Calculated properties

compound & space group & case & functional & remark & substitutional energy [eV] \\
\hline
Ti₂NbPd₈ & P-1 & Au replacing Pd (Au_Pd) (site 1 of 4), 1 in 24 & MACE-MPA-0 (machine-learned potential) & - & 0.3 \\
Ru3RhAl4 & P4/mmm & Sn substituting for Al (next to 4 Rh and 4 Ru), 1 in 16 & DFT-PBEsol & - & 1.3 \\
Bi2Te3-type In2Te3 & R-3m & P substituting for In, 1 in 14 & rVV10 & doubtful: it relaxed to a cell whose proportions differ from the given one's by over 8% & 1.0 \\
FeCo2Ga & Fm-3m & Sc substituting for Fe, 1 in 8 & DFT-PBEsol & - & -0.6 \\